DFT results

According to r2SCAN, Ru substituting for Cu at the (111) coherent twin boundary in Cu (space group Fm-3m) (remark: this method missed its lab check) has a Δγ per 1% of sites (dilute random solution estimate) of 1.3 mJ/m².

According to r2SCAN, Te substituting for Rh at the (111) coherent twin boundary in Rh (space group Fm-3m) (remark: this method missed its lab check) has a Δγ per 1% of sites (dilute random solution estimate) of -3.7 mJ/m².

According to r2SCAN, substitutional V on the Ru site at the (111) intrinsic stacking fault in Ru (space group Fm-3m) (remark: this method missed its lab check) has a Δγ per 1% of sites (dilute random solution estimate) of -2.1 mJ/m².

At the r2SCAN level, Mo on Au's site at the intrinsic stacking fault on (111) in Au (space group Fm-3m) (remark: this method missed its lab check) shows a Δγ per 1% of sites (dilute random solution estimate) of 4.6 mJ/m².